Calculated properties

rVV10 predicts that an isolated sheet of GeBiGaTe<sub>4</sub> [C2/m] (1 ML) has an electronic DOS in a window of about ±0.2 eV centered on the Fermi energy of 0.358 states/eV per atom.